DFT results

Cu3NiCo4 (R-3m) ((10-10) in-plane biaxial strain of +1%) was studied in PBEsol, where its lattice constant c equals 12.25 Å, its density equals 9.277 g/cm³, its mean distance to the nearest neighbour equals 2.466 Å, its shortest distance from Co to its first shell of neighbours equals 2.466 Å, its longest distance from Co to its first shell of neighbours equals 2.500 Å and its strain normal to the (10-10) plane equals -0.843 %.
PtHfS3Te (P3m1) (+1.5% uniaxial strain parallel to [0001]) was studied in rev-vdW-DF2, where its onset of strong absorption (10 per μm) equals 1.202 eV, its reflectance at 589 nm equals 39.09 %, its refractive index at 589 nm equals 3.789, its extinction coefficient at 589 nm equals 1.397, its refractive index at 193 nm equals 1.893 and its extinction coefficient at 193 nm equals 1.929.
Zr2HfO (C2) was studied in r²SCAN, where its density of states within about 0.2 eV of the Fermi level equals 0.588 states/eV per atom.
UNCl (P4/nmm) (uniaxially strained by +3% along [001], zero transverse strain) was studied in PBEsol (remark: doubtful), where its calculated band gap equals 0.00 eV.